Calculated properties

crystal; system; theory; remark; result
α-cristobalite SiO₂(101) with a single-silanol density of 4.9 nm⁻²; "reaction O-AlMe2* + AcOH → O-AlMe(OAc)* + CH4 (co-reactant's ligand exchange; following O-H* + AlMe3 → O-AlMe2* + CH4; the grafted Al is bonded to one O and one OH of the surface), lateral cell size 1.63 nm²"; r2SCAN+rVV10; this method missed its lab check on barriers; "activation energy from the adsorbed state 0.34 eV; barrier height measured from the separated reactants -0.68 eV; activation barrier for the reverse reaction, starting from the adsorbed products 1.54 eV"
bare Ge(100), with buckled dimers (p(2×2)); reaction ZrCp(NMe2)3 → Zr(C5H5)(NMe2)2* + NMe2* (dissociative adsorption), 1.28 nm² cell; HSE06-D3(BJ)//r2SCAN+rVV10; "r2SCAN+rVV10 missed its lab check on barriers; a higher saddle may lie on the way; the saddle covers only a later part of the step"; "Ea (relative to the path's starting point) 0.01 eV; ETS − E(separated reactants) -2.02 eV; overall kinetic barrier (largest cumulative energy climb between any state and a later one) 0.01 eV"